Computed values

Task: estimate the DFT (r2SCAN) result for Cu9Sn2Sb (C2/m, monoclinic).
Answer: a 5.452 Å, b lattice parameter 5.449 Å and c-axis lattice parameter 11.76 Å